{"compound": "chalcopyrite MgSnAs2", "method": "AFQMC on cohesion (with the RPA's size correction)", "cohesive energy from auxiliary-field quantum Monte Carlo [eV per atom]": 3.13, "correlation share of E_coh [%]": 49.2}
{"compound": "CaCu2Se2", "space_group": "P-3m1", "method": "AFQMC on cohesion (with the RPA's size correction)", "cohesive energy from auxiliary-field quantum Monte Carlo [eV per atom]": 3.78, "correlation share of E_coh [%]": 41}
{"compound": "Rb2CdF4", "space_group": "I4/mmm", "method": "AFQMC on cohesion (with the RPA's size correction)", "cohesive energy from auxiliary-field quantum Monte Carlo [eV per atom]": 3.61, "correlation share of E_coh [%]": 29.9}
{"compound": "BaCdSbF", "space_group": "P4/nmm, no. 129", "method": "AFQMC on cohesion (with the RPA's size correction)", "cohesive energy from auxiliary-field quantum Monte Carlo [eV per atom]": 3.654, "correlation share of E_coh [%]": 39}
{"compound": "Ba2ZnTeO6", "space_group": "Fm-3m, no. 225", "method": "AFQMC on cohesion (with the RPA's size correction)", "cohesive energy from auxiliary-field quantum Monte Carlo [eV per atom]": 4.66, "correlation share of E_coh [%]": 46}
{"compound": "rock-salt CaO", "method": "AFQMC on cohesion (with the RPA's size correction)", "cohesive energy from auxiliary-field quantum Monte Carlo [eV per atom]": 5.522, "correlation share of E_coh [%]": 33, "experimental value": "cohesive energy 1062 kJ/mol (standard enthalpy of atomization)"}
{"compound": "Li4Sr3Ge2N6", "space_group": "C2/m", "method": "AFQMC on cohesion (with the RPA's size correction)", "cohesive energy from auxiliary-field quantum Monte Carlo [eV per atom]": 3.977, "correlation share of E_coh [%]": 49}
{"compound": "hexagonal Li3P", "method": "AFQMC on cohesion (with the RPA's size correction)", "cohesive energy from auxiliary-field quantum Monte Carlo [eV per atom]": 2.918, "correlation share of E_coh [%]": 39}
{"compound": "Tl2BaO2", "space_group": "R-3m", "method": "AFQMC on cohesion (with the RPA's size correction)", "cohesive energy from auxiliary-field quantum Monte Carlo [eV per atom]": 3.89, "correlation share of E_coh [%]": 52.7}
{"compound": "In2GeTe", "space_group": "I-42d, no. 122", "method": "AFQMC on cohesion (with the RPA's size correction)", "cohesive energy from auxiliary-field quantum Monte Carlo [eV per atom]": 3.10, "correlation share of E_coh [%]": 46.9}
{"compound": "Zr2N2S", "space_group": "P-3m1", "method": "AFQMC on cohesion (with the RPA's size correction)", "cohesive energy from auxiliary-field quantum Monte Carlo [eV per atom]": 6.98, "correlation share of E_coh [%]": 39}
{"compound": "BaMg2F6", "space_group": "P4/mmm, no. 123", "method": "AFQMC on cohesion (with the RPA's size correction)", "cohesive energy from auxiliary-field quantum Monte Carlo [eV per atom]": 5.057, "correlation share of E_coh [%]": 24}
{"compound": "Li2MgGeO4", "space_group": "Pmn21", "method": "AFQMC on cohesion (with the RPA's size correction)", "cohesive energy from auxiliary-field quantum Monte Carlo [eV per atom]": 4.903, "correlation share of E_coh [%]": 34}
{"compound": "antiperovskite Mg3SbN", "method": "AFQMC on cohesion (with the RPA's size correction)", "cohesive energy from auxiliary-field quantum Monte Carlo [eV per atom]": 3.28, "correlation share of E_coh [%]": 49.2}
{"compound": "SrGeTeO6", "space_group": "P312", "method": "AFQMC on cohesion (with the RPA's size correction)", "cohesive energy from auxiliary-field quantum Monte Carlo [eV per atom]": 4.72, "correlation share of E_coh [%]": 47}
{"compound": "Tl3AlF6", "space_group": "R-3, no. 148", "method": "AFQMC on cohesion (with the RPA's size correction)", "cohesive energy from auxiliary-field quantum Monte Carlo [eV per atom]": 4.27, "correlation share of E_coh [%]": 32}
{"compound": "Al5As2PSe3", "space_group": "Pmm2, no. 25", "method": "AFQMC on cohesion (with the RPA's size correction)", "cohesive energy from auxiliary-field quantum Monte Carlo [eV per atom]": 4.04, "correlation share of E_coh [%]": 38}
{"compound": "Mg2BN2Br", "space_group": "C2/c", "method": "AFQMC on cohesion (with the RPA's size correction)", "cohesive energy from auxiliary-field quantum Monte Carlo [eV per atom]": 4.671, "correlation share of E_coh [%]": 32}
{"compound": "BaAl2As2O7", "space_group": "R32", "method": "AFQMC on cohesion (with the RPA's size correction)", "cohesive energy from auxiliary-field quantum Monte Carlo [eV per atom]": 5.44, "correlation share of E_coh [%]": 36.3}
{"compound": "Ca3P2", "space_group": "P-3m1, no. 164", "method": "AFQMC on cohesion (with the RPA's size correction)", "cohesive energy from auxiliary-field quantum Monte Carlo [eV per atom]": 3.72, "correlation share of E_coh [%]": 37}